DFT results

At the optB88-vdW//rev-vdW-DF2 level, BHN(C(CH3)(NCH3))(CH3)(ad) on the copper (111) crystal face (remark: the same calculation in rev-vdW-DF2 missed its lab check) shows a formation energy relative to BH3(g), NH3(g), CH4(g) and H2(g) of 2.53 eV. At the transition-state theory on ωB97M-V//r2SCAN+rVV10 level, the reaction O-[C3H9Si]* + MoCp2H2 → O-MoH(C5H5)2* + [C3H9Si]H (MoCp2H2 = bis(cyclopentadienyl)dihydridomolybdenum) at a full inhibitor layer of (dimethylamino)trimethylsilane (bound by SiMe3(NMe2) + H* → SiC3H9* + C2H7N; 2.8 per nm²), less one molecule per cell, on amorphous SiO2 with 4.1 OH per nm² (1.45 nm² cell, gas at 10 Pa) (remark: not checked against measurements; from a constrained structure, not a true saddle; one patch of a glass that a learned potential made; the slab has a lower form; with estimated vibrations) shows a log10 of the surface reaction rate constant relative to the adsorbed state, k in s⁻¹, T = 250 °C of -18.7. According to harmonic transition-state theory on r2SCAN+rVV10//rev-vdW-DF2, ring cleavage of surface-bound cyclo[C(CH2CH3)(O)CHCCHCH] to give the open-chain species CH3CH2C(O)CHCCHCH* on Ir(211) (remark: the same calculation in rev-vdW-DF2 missed its lab check on barriers) has a log₁₀ of the forward rate constant k_f (s⁻¹) at 200 °C of 5.0, a log₁₀ of the forward rate constant k_f (s⁻¹) at 300 °C of 6.5, a log₁₀ of the forward rate constant k_f (s⁻¹) at 400 °C of 7.6 and a log10 k_r (s⁻¹) for the reverse reaction at 300 °C of -4.1. At the DFT (r2SCAN) level, a nitrogen–hydrogen defect pair (N(O)–H(i)) in rutile GeO2 [P42/mnm, No. 136] (charge 0, atom: O with 3 Ge at 1.89 to 1.94 Å, 2.0 Å from the defect) shows an O Bader charge q (ground state) of -1.30 e and a Δq_Bader(O) relative to the pristine bulk of -0.01 e. According to r2SCAN+rVV10, Sn-doped anatase TiO2 (6 Sn replacing Ti per 8 f.u.) (one SQS supercell relaxed to zero stress, C2/m symmetry, parent anatase axes, a ≤ b) (remark: this method missed its lab check) has a soft TO mode frequency for E ∥ a of 259 cm⁻¹, a soft-mode frequency along the b axis of 264 cm⁻¹, a soft-mode wavenumber along c of 425 cm⁻¹, a fractional soft-mode contribution to ε_ion along a of 0.23, a fraction of the b-axis ionic permittivity due to the soft mode of 0.46 and a fractional soft-mode contribution to ε_ion along c of 0.65. At the DD-r2SCAN level, F on O's site next to interstitial H in theta-Al2O3 [C2/m] (in its lowest form at each charge) (remark: not checked against measurements) shows a relaxation volume in charge state 0 of 5.7 Å^3, a slope of the defect formation energy versus biaxial strain in the (001) plane (tensile positive) for charge state 0 of -65 meV/% and a strain derivative of the defect formation energy under uniaxial tension along [100], charge state 0 of -46 meV/%. According to rev-vdW-DF2, HCOO adsorbed on Mo(111) (in-plane cell area 1.2 nm²) (remark: lies above a mixture of thinner and denser layers in rev-vdW-DF2) has a Φ at 10.0 adsorbates per nm² of 5.44 eV and a Δq_Bader per adsorbate (mean, negative for electron gain) at 10.0 nm⁻² of -0.77 e. According to scalar-relativistic MP2, a neutral Ni atom interacting with a neutral Nb atom in vacuum (collision: head-on, energy: CM frame, electronic state: lowest found) (remark: not checked against measurements; far from CCSD(T), as second order isn't enough) has a distance of closest approach r_0 at E = 1 eV of 1.547 angstrom, a distance of closest approach r_0 at E = 3 eV of 1.490 angstrom, a distance of closest approach r_0 at E = 10 eV of 1.377 angstrom and a distance of closest approach r_0 at E = 30 eV of 1.224 angstrom. At the DFT (LDA) level, Pca2₁ HfO2 with Si on 6.25% of cation sites, the dopants filling neighbouring cation planes one after another along b (zero stress, Hf30Si2O64 supercell, homogeneous switching via Pbcm with O atoms crossing the cation planes) (remark: not checked against measurements) shows a ferroelectric switching barrier of 182.5 meV per formula unit, an energy offset of the reversed-polarization state from the starting state, without dopant migration of 5.6 meV per formula unit and a spontaneous polarization P_s (half the switched charge along c) of 76.9 μC/cm2. At the r2SCAN molecular dynamics level, the N knock-on in N4Si3 (β phase of Si3N4, site off the 3-fold axes coordinated by 3 Si, 182 atoms, T = 0 K, knock-on along [-0.28 -0.4 0.68 1] at 27° to a bond vector from the site, aimed 0.5 Å wide of the N atom 2.8 Å ahead) shows a peak displacement of the struck atom (11.9 eV recoil) of 1.06 angstrom, a peak displacement of the struck atom (17.2 eV recoil) of 1.61 angstrom, a peak displacement of the struck atom (20.6 eV recoil) of 2.63 angstrom, a peak displacement of the struck atom (24.8 eV recoil) of 3.53 angstrom, a peak displacement of the struck atom (27.1 eV recoil) of 4.94 angstrom and a peak displacement of the struck atom (29.7 eV recoil) of 6.33 angstrom. According to HSE06 ΔSCF, a Si atom (bonded to 3 Si at 2.35 to 2.37 Å; 0.0 Å from the defect's centre; 0.6 Å into the Si from the interface) at a Si dangling bond (backed by three Si, a centre of the Pb family) (charge -1; 0.6 Å into the Si from the interface) in a stack of nitrided SiO2 layer on (110)-oriented Si (remark: atoms' shifts narrowly missed their lab check; one small model of the interface; the frozen core made Si's shifts 12% too large in test molecules) has a XPS binding-energy shift of Si 2p from the same atom's defect-free value of -1.56 eV. According to rev-vdW-DF2, Rh(CF3C(O)CC(CF3)O)(CO)2 adsorbed on Rh(211) has a Rh–O bond length in the adsorbate of 2.18 angstrom and a largest C-F bond length inside the adsorbate of 1.36 angstrom. At the RPBE//rev-vdW-DF2 level, the reaction Co(tmeda)Cl* → Co(tmeda)* + Cl* on Al/Co-terminated CoAl(110) (tmeda: tetramethylethylenediamine) (remark: may include the slab's own magnetism; the program warned about an electronic state) shows an activation energy (E_a) relative to the adsorbed reactant state of 0.00 eV. At the rev-vdW-DF2 level, the RhSi(011) surface process NH3* + I* → NH2* + HI* (terminating layer Si, MnP-type crystal, axis order b < a < c) (remark: not checked against measurements) shows a ΔE_r (each adsorbed species calculated separately) of 1.24 eV. At the optB88-vdW//rev-vdW-DF2 level, the dissociation of Al(N(CH3)2)3Cl* into Al(N(CH3)2)2Cl* and N(CH3)2* on Al-terminated Al3Ti(110) (remark: this method puts whole depositions too far uphill) shows a ΔE_r (each adsorbed species calculated separately) of -0.81 eV. At the scalar-relativistic MP2 level, a neutral Mn atom interacting with a neutral Ge atom in vacuum (collision: head-on, energy: CM frame, electronic state: lowest found) (remark: not checked against measurements) shows a distance of closest approach r_0 at E = 1 eV of 1.913 angstrom, a distance of closest approach r_0 at E = 3 eV of 1.773 angstrom, a distance of closest approach r_0 at E = 10 eV of 1.531 angstrom, a distance of closest approach r_0 at E = 30 eV of 1.259 angstrom, a distance of closest approach r_0 at E = 100 eV of 0.999 angstrom and a distance of closest approach r_0 at E = 300 eV of 0.769 angstrom. At the transition-state theory on r2SCAN+rVV10 level, the reaction Ru(dmbd)(CO)3 → Ru(dmbd)(CO)2* + CO* (Ru(dmbd)(CO)3 = tricarbonyl(2,3-dimethylbutadiene)ruthenium) at a full inhibitor layer of butanal (bound by butanal → C4H7O* + ½ H2; 3.8 per nm²), less one molecule per cell, on bare ruthenium(0001) (1.57 nm² supercell, gas pressure 10 Pa) (remark: not checked against measurements; a higher saddle may lie on the way; an unconfirmed saddle; the inhibitors move aside, over an unknown barrier; the rate leaves out the wait in a deeper state, so may be far too fast; with estimated vibrations) shows a lg(r_net / s⁻¹) per site, competing pathways excluded, T = 150 °C of 4.2, a lg(r_net / s⁻¹) per site, competing pathways excluded, T = 250 °C of 4.1 and a lg(r_net / s⁻¹) per site, competing pathways excluded, T = 350 °C of 4.1. At the CCSD(T)//ωB97X-D3(BJ) level, the gas-phase dissociative electron attachment e⁻ + SiCl2(SMe) → SiCl2⁻ + SMe (remark: not checked against measurements) shows a 0 K thermochemical limit for the reaction of 0.72 eV. According to LAK on r2SCAN geometries, an O atom (bonded to 2 In and 1 Ga at 1.85 to 2.26 Å) in amorphous In-Ga-Zn oxide (In:Ga:Zn = 2:1:1) (defect-free, quenched sample 4) (remark: such values missed their lab check; a learned potential made the glass) has a NQCC C_Q for ¹⁷O of 4.92 MHz. According to dielectric-dependent range-separated hybrid r2SCAN, Ge on S's site in free-standing monolayer 2H-MoS2 (remark: such values missed their lab check) has a (+/0) charge transition level above the VBM of 0.48 eV, a (+/0) charge transition level below the CBM of 2.28 eV, an ε(+1/0) vs. vacuum of -6.18 eV, a (0/-) charge transition level above the VBM of 1.63 eV, a (0/-) charge transition level below the CBM of 1.12 eV and an ε(0/-1) vs. vacuum of -5.03 eV. According to RPBE on rescaled r2SCAN geometries, a free-standing [110] NW (diameter 0.78 nm) of Al3Sc [Pm-3m, No. 221] (16-atom Al12Sc4 repeat unit) (remark: this method missed its lab check on elements' work functions) has an electron work function of 3.68 eV. At the r2SCAN+rVV10 level, tetragonal (P42/nmc) Hf0.5Zr0.5O2 with Mg on 3.12% of the cation sites and compensating vacancies on 1.56% of the O sites (clamped to the polar phase's (001) plane at 0% biaxial strain, in its own lowest orientation, one quasi-random Zr16Hf15MgO63 cell) shows an effective coordination number of Mg of 4.5, a mean bond length at Mg sites of 2.061 angstrom, an effective coordination number of Hf of 6.4, a mean bond length at Hf sites of 2.128 angstrom, an effective coordination number of Zr of 6.5 and a mean bond length at Zr sites of 2.148 angstrom. According to LAK on r2SCAN geometries, an O atom (bonded to 3 Ga at 1.84 to 2.06 Å) in amorphous Ga2O3 (pristine structure from quench run 2) (remark: such values missed their lab check; a learned potential made the glass) has a NQCC C_Q for ¹⁷O of 5.88 MHz. At the DFT (r2SCAN) level, a Zn atom (bonded to 4 O at 1.97 to 2.05 Å) in amorphous In-Ga-Zn oxide (In:Ga:Zn = 5:1:6) (defect-free, quenched sample 2) (remark: such values missed their lab check; a learned potential made the glass) shows a ⁶⁷Zn quadrupole coupling constant (C_Q) of 16.6 MHz and an EFG asymmetry parameter η of 0.65. At the B2GP-PLYP-D3(BJ)//ωB97X-D3(BJ) level, dissociative ionization of gas-phase BiCl2 by electron impact to give BiCl⁺ + Cl + 2e⁻ (remark: not checked against measurements) shows a 0 K thermochemical limit for the reaction of 10.86 eV. At the r2SCAN on HSE06 geometries level, silicon on the carbon site (Si(C)) in 4H-CSi (4H polytype, charge +1, spin 1/2, on the quasi-cubic site of C, about C1 symmetry, nucleus: Si with 3 C at 1.85 to 1.87 Å and 1 Si at 2.22 Å, 2.22 Å from the atom with the most spin) (remark: the isotropic part lacks core polarization) shows a ²⁹Si a_iso of -10.5 MHz and a ²⁹Si anisotropic hyperfine parameter b (with A∥ = a + 2b) of -15.7 MHz. According to DFT (r2SCAN), monoclinic (P21/c) HfO2 with La on 6.25% of the cation sites, Al on 6.25% of the cation sites and compensating vacancies on 3.12% of the O sites (stress-free, one quasi-random Hf28La2Al2O62 cell) (remark: not checked against measurements; the polar phase is strongly distorted) has a ΔE vs. Pca2_1 of -30.8 meV per formula unit. At the DD-r2SCAN level, interstitial Re in diamond cubic Si [Fd-3m] (in its lowest form at each charge) shows a relaxation volume in charge state 0 of 0.1 Å^3, a slope of the defect formation energy versus biaxial strain in the (001) plane (tensile positive) for charge state 0 of -1 meV/% and a strain derivative of the defect formation energy under uniaxial tension along [110], charge state 0 of 0 meV/%. At the r2SCAN-D4//ωB97X-D3(BJ) level, the gas-phase dissociation ScCl3(NHMe2) → ScCl2(NHMe2) + Cl (remark: not checked against measurements) shows a D_0 of 5.42 eV. According to HSE06 on r2SCAN geometries, an In atom (neighbours O at 2.04, 2.10, 2.16, 2.22 and 2.34 Å; nearest metal Ga at 3.16 Å; 2.38 Å from the defect) at an O vacancy (charge +1; the missing O was bonded to 3 In and 1 Ga; nearest metals Ga at 1.8 Å, In at 2.3 Å, In at 2.4 Å, In at 3.2 Å and In at 3.7 Å) in amorphous In-Ga mixed oxide with a molar In-to-Ga ratio of 3:1 (remark: not checked against measurements; a learned potential made the glass; it may ionize in a larger cell; this method's Ga and In couplings were 30 to 70% too small in two measured radicals; the isotropic part lacks core polarization; this form is never the stable one in HSE06) has an A_iso(¹¹⁵In) of 307 MHz, a principal value of A(¹¹⁵In) with the smallest magnitude of 297 MHz, a principal hyperfine parameter A_ii of ¹¹⁵In (second largest in magnitude) of 299 MHz and a largest-magnitude eigenvalue of the In-115 hyperfine matrix of 326 MHz. At the DFT (LDA) level, an antiparallel-stacked SnSe2 bilayer (interlayer sliding, AbC AcB → AbC BaC) (biaxial strain ε = +2%, site order: bottom to top, uppercase = anion) (remark: not checked against measurements; the LDA lacks long-range dispersion) shows an energy per unit area required to separate the layers of 15.15 meV/Å^2. At the DFT (r2SCAN) level, a Zn atom (bonded to 4 O; 3.87 Å from the defect) at an O vacancy (charge 0; the missing O was bonded to 2 Ga and 1 Zn; nearest metals Ga at 1.6 Å, Ga at 1.7 Å, Zn at 1.8 Å, Ga at 3.7 Å and Zn at 3.9 Å) in amorphous indium gallium zinc oxide with an atomic ratio of In:Ga:Zn = 1:3:2 (remark: not checked against measurements; a learned potential made the glass; with the core hole its sign may differ) shows a Zn 1s XPS binding energy shift (initial-state approximation) referenced to the mean of all Zn sites in the defect-free film of -0.44 eV and a ΔE_B(Zn 1s, initial state) with respect to the same site in the defect-free cell of 0.03 eV.